Calculated properties

Sc2PdAg (P4/mmm) by r²SCAN -> bulk resistivity times mean free path along the axis where the product is largest 8.64 ×10⁻¹⁶ Ω m²
InSc2P (R-3m) by r²SCAN -> bulk resistivity times mean free path along the axis where the product is largest 22.9 ×10⁻¹⁶ Ω m²
Sn4AuTe5 (I4/mmm) by r²SCAN+rVV10 -> bulk resistivity times mean free path along the axis where the product is largest 34.5 ×10⁻¹⁶ Ω m²
V4N3 (I4/mmm) by r²SCAN -> bulk resistivity times mean free path along the axis where the product is largest 17.9 ×10⁻¹⁶ Ω m²
Pt2ScGe (P6_3/mmc) by r²SCAN -> bulk resistivity times mean free path along the axis where the product is largest 49.7 ×10⁻¹⁶ Ω m²
MgYLa3 (C2/m) by r²SCAN -> bulk resistivity times mean free path along the axis where the product is largest 42.7 ×10⁻¹⁶ Ω m², current spin polarization -5 %
MnTaP (Pnma) by r²SCAN -> bulk resistivity times mean free path along the axis where the product is largest 18.1 ×10⁻¹⁶ Ω m²
SnY6S4 (Cmcm) by r²SCAN -> bulk resistivity times mean free path along the axis where the product is largest 63.9 ×10⁻¹⁶ Ω m²
CaRhPtGa2 (P4/nmm) by r²SCAN -> bulk resistivity times mean free path along the axis where the product is largest 25.2 ×10⁻¹⁶ Ω m²
VTl3Br7 (C2) by r²SCAN+U+rVV10 -> bulk resistivity times mean free path along the axis where the product is largest 700 ×10⁻¹⁶ Ω m², current spin polarization -16 %
AlGaRh2Ni2Ti2 (P-4m2) by r²SCAN -> bulk resistivity times mean free path along the axis where the product is largest 45.4 ×10⁻¹⁶ Ω m²
Ni5Sr2Ge4 (C2/m) by r²SCAN -> bulk resistivity times mean free path along the axis where the product is largest 45.7 ×10⁻¹⁶ Ω m²
ZnPdMgSr (R3m) by r²SCAN -> bulk resistivity times mean free path along the axis where the product is largest 23.6 ×10⁻¹⁶ Ω m²
InLa8 (C2/m) by r²SCAN -> bulk resistivity times mean free path along the axis where the product is largest 22.5 ×10⁻¹⁶ Ω m²
Sn3Ga2In3 (P-1) by r²SCAN -> bulk resistivity times mean free path along the axis where the product is largest 15.5 ×10⁻¹⁶ Ω m²
Ru3Sc3GeSi2 (P-62m) by r²SCAN -> bulk resistivity times mean free path along the axis where the product is largest 256 ×10⁻¹⁶ Ω m²